formula; space group; case; method; remark; result
BiB2O4F; P3_2; -; DFT (r2SCAN); signs depend on the cell's orientation; "Pockels coefficient r33 2.20 pm/V; Pockels coefficient r22 2.06 pm/V; Pockels coefficient r51 1.80 pm/V; Pockels coefficient r13 1.77 pm/V; Pockels coefficient r41 -0.11 pm/V; Pockels coefficient r11 -0.04 pm/V"
BaW2TeO9; P2_1; at 600 kelvin; DFT (r2SCAN); -; "single-grain lattice thermal conductivity κl (a axis, 100 nm grain) 0.90 W m-1 K-1; phonon thermal conductivity in the b direction inside one 100 nm grain 1.1 W m-1 K-1; lattice contribution to the thermal conductivity along c within one grain of size 100 nm 0.72 W m-1 K-1"